Calculated properties

With ωB97M-V//ωB97X-D3(BJ), we obtain for gaseous Cr(C2H4)(CO)4⁺ (quartet, cation of: tetracarbonyl(ethylene)chromium) (remark: a ground state's spin is unsure) an electronic energy of the doublet relative to the quartet of 0.08 eV.

Calculations on gaseous MoCl4(NCMe)⁻ (quartet, anion of: (acetonitrile)tetrachloromolybdenum) with PBE0-D3(BJ)//ωB97X-D3(BJ) yield an electronic energy of the doublet relative to the quartet of 0.25 eV.

Calculations on gaseous Ni(OH)(iPr-amd)⁺ (quartet, cation of: (N,N'-diisopropylacetamidinato)(hydroxo)nickel) with B2GP-PLYP-D3(BJ)//ωB97X-D3(BJ) (remark: the doublet is spin-contaminated, so the true gap may differ much; a ground state's spin is unsure) yield an electronic energy of the doublet relative to the quartet of 0.07 eV.

Calculations on gaseous Cr(CO)4(N2)⁺ (quartet, cation of: tetracarbonyl(dinitrogen)chromium) with B2GP-PLYP-D3(BJ)//ωB97X-D3(BJ) (remark: a ground state's spin is unsure; spin-contaminated) yield an electronic energy of the doublet relative to the quartet of -0.19 eV.